DFT results

## defect chalcopyrite HgIn2Te4
PBE0 results
formation energy from the elements: -0.44 eV atom⁻¹